HSE06 hybrid DFT gives Ti-site Hf (Hf(Ti)) (site 1 of 8) in monoclinic Ti2Ta [P21/m, #11] (1 in 32) (remark: doubtful: the cell isn't fully relaxed) a substitution energy of 0.02 eV.